DFT results

| formula | symmetry | system | theory | remark | result | measured |
|---|---|---|---|---|---|---|
| TaWMo2P4 | P3m1 | carbon at the phosphorus position (CP) (next to 3 Mo and 3 Ta), substitution level 1/16 | TM | - | N(E) within ~0.4 eV of EF 0.389 states/eV per atom | - |
| V3Ru(110) surface | Fm-3m | 6.3 Å slab | r²SCAN+SOC | - | specific surface energy 3.08 J/m^2 | - |
| La2NiZnO6(11-20) surface | R-3 | 11.0 Å slab | CHGNet 0.3.0 (machine-learned potential) | - | specific surface energy 0.67 J/m^2 | - |
| CsMg3CdAs3 | Pmm2 | neutral arsenic-on-magnesium antisite defect (AsMg) (site 1 of 3), 32-atom supercell, elemental reference states | MACE-MPA-0 (machine-learned potential) | - | formation enthalpy 1.84 eV | - |
| CaFePN | P4/nmm | (100) surface, 7.3 Å film | hybrid DFT (HSE06) | - | N(E) within ~0.2 eV of EF 0.092 states/eV per atom; spin polarization near the Fermi level 97.12 %; maximum spin magnetic moment on a single atom 2.536 μ_B | - |
| CdZn2S2Se(10-10) surface | P63mc | 3.4 Å slab | vdW-DF3-opt2 | - | E_vac − E_VBM 5.90 eV | - |
| Ta2NbAsP2(010) surface | Amm2 | 19.9 Å slab | r²SCAN+D3(BJ)-ATM | - | N(E) within ~0.2 eV of EF 0.258 states/eV per atom | - |
| Zn2MnPN4 | Fmm2 | In substituting for Zn, 1 in 8 | r²SCAN+rVV10 | - | theoretical largest energy gap near the Fermi level 1.086 eV; theoretical electronic gap between occupied and empty levels 0.000 eV | - |
| Ag3Cu | P4/nmm | - | DFT (r2SCAN) | - | enthalpy of formation 0.04 eV atom⁻¹ | - |
| AuCuSn2 | P3m1 | - | hybrid DFT (HSE06) | - | N(E) within ~0.4 eV of EF 0.297 states/eV per atom | - |
| Nb7Ir6 | R-3m | (10-11) surface, 13.4 Å film | v2-sregTM | - | theoretical bandgap energy 0.00 eV | - |
| SrRuSb2(100) surface | P4/nmm | 4.4 Å slab | DFT (r2SCAN) | - | E_vac − E_VBM 4.25 eV | - |
| Ge3SiC | C2/m | neutral germanium monovacancy (VGe) (next to 1 C), 30-atom supercell | DFT-PBEsol | - | N(E) within ~0.4 eV of EF 0.230 states/eV per atom | - |
| LaIrAl | Pnma | neutral aluminum monovacancy (VAl), 24-atom supercell, elemental reference states | DFT (r2SCAN) | - | formation enthalpy 2.11 eV | - |
| wurtzite BeO | - | silicon at the beryllium position (SiBe), substitution level 1/24 | LAK | doubtful: it includes the strain energy of another functional's geometry | energy of substitution 7.90 eV | - |
| Co2PtNi(100) surface | I4/mmm | 7.2 Å slab | hybrid DFT (HSE06) | doubtful: it includes the strain energy of another functional's geometry | specific surface energy 1.53 J/m^2 | - |
| Sn4P7N | R3 | - | hybrid DFT (HSE06) | doubtful: it includes the strain energy of another functional's geometry | enthalpy of formation 0.13 eV atom⁻¹ | - |
| CaBi2S4 | R-3m | 2D sheet, 1L | HISS | - | E_vac − E_VBM 7.31 eV | - |
| Ru2PtCuAl2(100) surface | Cmmm | 8.3 Å slab | DFT (r2SCAN) | - | N(E) within ~0.2 eV of EF 0.906 states/eV per atom | - |
| Pt15SbS16 | C2 | - | DFT (r2SCAN) | - | cell parameter a 13.13 angstrom; lattice constant b 13.17 angstrom; unit cell dimension c 9.285 angstrom | - |
| BaPdInSn2 | I4mm | - | r²SCAN+SOC | - | N(E) within ~0.2 eV of EF 0.357 states/eV per atom | - |
| body-centered cubic Ta(001) surface | - | 8.2 Å slab | EAM (force field) | - | specific surface energy 2.28 J/m^2 | Ta (bcc, Im-3m): mean surface energy 2.8 J/m² |
| Y3CuSiS7 | P63 | selenium at the sulfur position (SeS) (site 1 of 3), substitution level 1/28 | hybrid DFT (HSE06) | doubtful: it includes the strain energy of another functional's geometry | energy of substitution 0.39 eV | - |
| HoCu2In | Fm-3m | Mn substituting for Cu, 1 in 16 | DFT (r2SCAN) | - | net magnetic moment of the simulation cell (spin only) 36.66 μ_B; maximum spin magnetic moment on a single atom 4.125 μ_B | - |
| ordered Hf0.5Zr0.5As0.5P0.5 | R3m | neutral phosphorus self-interstitial (P_i), 28-atom supercell, elemental reference states | DFT (r2SCAN) | - | formation enthalpy 3.38 eV | - |
| In3Al5P8 | R3m | - | DFT-PBEsol | - | theoretical largest energy gap near the Fermi level 1.116 eV; theoretical electronic gap between occupied and empty levels 1.116 eV | - |
| Ag6GeSO8 | I41/amd | - | hybrid DFT (HSE06) | - | theoretical bandgap energy 0.79 eV | - |
| ordered Hf0.5Ti0.5CoCuAl | P-4m2 | neutral aluminum monovacancy (VAl) (8-fold site), 32-atom supercell | DFT (r2SCAN) | - | average outward displacement of the defect's nearest neighbors -0.020 angstrom; maximum change in position of a host atom 0.054 angstrom | - |
| Mg4AgGa5(101) surface | P4/mmm | 11.9 Å slab | hybrid DFT (HSE06) | - | N(E) within ~0.2 eV of EF 0.263 states/eV per atom | - |
| BaAgI3(001) surface | C2/m | 5.1 Å slab | hybrid DFT (HSE06) | - | theoretical minimum direct energy gap 4.088 eV | - |
| Ta2BP | P63/mmc | neutral phosphorus monovacancy (VP), 32-atom supercell | DFT (r2SCAN) | - | average outward displacement of the defect's nearest neighbors 0.035 angstrom; maximum change in position of a host atom 0.040 angstrom | - |
| ordered GaTe0.125Se0.5S0.375 | P3m1 | lead at the gallium position (PbGa) (site 1 of 8), substitution level 1/24 | r²SCAN+D3(BJ) | - | energy of substitution 1.63 eV | - |